Calculated properties

| Compound | Case | Functional | Remark | Result |
|---|---|---|---|---|
| underdense amorphous InGaZnO4 of density 4.75 g/cm³ | In atom (neighbours O at 2.09, 2.19, 2.21, 2.32, 2.34 and 2.37 Å; nearest metal Ga at 3.02 Å; 4.75 Å from the defect) at an O vacancy holding one H (charge 0; as H on metal; the missing O was bonded to 2 In, 1 Ga and 1 Zn; nearest metals In at 1.9 Å, In at 2.5 Å, Zn at 2.6 Å, Ga at 2.9 Å and Zn at 3.4 Å) | r2SCAN | not checked against measurements; a learned potential made the glass; it may ionize in a larger cell; this method's Ga and In couplings were 30 to 70% too small in two measured radicals; the isotropic part lacks core polarization; this form is never the stable one in HSE06 | isotropic hyperfine constant A_iso of ¹¹⁵In 203 MHz; principal hyperfine parameter Aii of ¹¹⁵In (smallest in magnitude) 202 MHz; principal value of A(¹¹⁵In) with the second-largest magnitude 202 MHz; principal value of A(¹¹⁵In) with the largest magnitude 205 MHz |
| baddeleyite (ZrO2) | vacancy–Al complex (V_{O}–Al_{Zr}), charge +2, spin 1/2, on the O site with 3 Zr at a mean 2.09 Å, about C1 symmetry, nucleus: Zr with 6 O at 2.02 to 2.22 Å, 2.15 Å from the atom with the most spin | DD-PBE0 on HSE06 geometries | - | ⁹¹Zr nuclear quadrupole coupling constant (NQCC) -67.8 MHz; spin-up minus spin-down electron count in the atom's Voronoi cell -0.015 electrons |